According to r2SCAN+U, Ca4Fe3CrO10 (P21/c) has an elastic constant C11 of 234 GPa, an elastic constant C12 of 98.7 GPa, an elastic constant C13 of 111 GPa, an elastic constant C22 of 211 GPa, an elastic constant C23 of 93.4 GPa and an elastic constant C33 of 217 GPa. According to r2SCAN+rVV10 shifted to the HSE06 gap, orthorhombic Cr1 Mn1 S4 Tl2 (Fddd) has a n_a(589 nm) of 4.06, a refractive index n_b at 589 nm of 2.61 and a refractive index at 589 nm for light polarized along c of 3.38. According to r2SCAN meta-GGA, monoclinic Ba2 In1 Rh2 (C2/c) has an electric field gradient (EFG) V_zz at indium nuclei of -10.3 ×10²¹ V/m², a η of the EFG at In of 0.68, a modulus of the indium nuclear quadrupole coupling e²Qq/h of 192 MHz and a highest nuclear quadrupole resonance frequency of indium of 30.8 MHz. According to r2SCAN meta-GGA, monoclinic Bi4 Ni3 (C2/m) (remark: metallic, and in good metals electrons carry most of the heat) has a Pugh's ratio B/G of 2.18, a speed of sound (longitudinal) of 3.30 km/s, a transverse acoustic velocity of 1.76 km/s, a mean sound velocity v_m of 1.97 km/s, a θ_D of 211 K and a minimum lattice thermal conductivity of 0.49 W/mK.